Simulation summary

Compound & Symmetry & Method & D(E) averaged from about 0.2 eV below to about 0.2 eV above E$_F$ [states/eV per atom] \\
\hline
MoTaS4 & P-6m2 & GGA-PBE & 0.387 \\